DFT results

PBEsol gives Si: silicon with 4 C added, structure becced an energy relative to the starting structure of 1.05 eV.